First-principles data

DFT (r2SCAN) run on Li2CaPuF8 in I-4 finished: energy offset ΔE to the next same-spin valence band = 0.03 eV, energy distance to the opposite-spin VBM = 1.73 eV
DFT (r2SCAN) run on RbBaPdF6 in Imma finished: energy offset ΔE to the next same-spin valence band = 0.70 eV
r2SCAN+rVV10 run on MnAs2S4 in C2/m finished: energy offset ΔE to the next same-spin valence band = 0.00 eV
DFT (r2SCAN) run on CaEu(OH)2I2 in Cm finished: energy offset ΔE to the next same-spin valence band = 0.00 eV